Within hybrid DFT (HSE06), Mg₃Hg₂S₄Se in I-4m2, tetragonal is found to have a calculated smallest direct gap of 1.628 eV. PNO2F6 in C2/m (+2% biaxial strain in the (001) plane) was studied in BLYP+D3(BJ), where its calculated smallest direct gap equals 2.891 eV. C₇H₆N₂ in P2₁, monoclinic (P = 1 GPa) was studied in HSE06+D3, where its calculated smallest direct gap equals 4.475 eV. In₂SnF₄ in I4/mmm, tetragonal (at the lattice parameters of In₂PbF₄) was studied in GW (G0W0 from PBEsol), where its calculated smallest direct gap equals 3.278 eV and its optical transition energy (median) equals 5.234 eV.